TiTaN2 (I4_1/amd), Ti-site Al, an ordered alloy by r²SCAN → Bader charge of Al 2.54 e, magnetic moment of Al 0.0 μB, relaxation volume -1.1 Å³, shortest Al-N distance 2.02 Å